Within r2SCAN+rVV10, ScInN2 [P4/mmm, No. 123] is found to have a minimum optical phonon frequency ω_min at the Γ point (imaginary modes negative) of 169.8 cm-1.